DFT results

- CsRbPtCl$_6$ in F$\bar{4}$3m, no. 216: DFT-HSE06 (remark: doubtful: it includes the strain energy of another functional's geometry) energy of mixing from Cs2PtCl6 and Rb2PtCl6 in the Fm-3m structure 2.356 meV/atom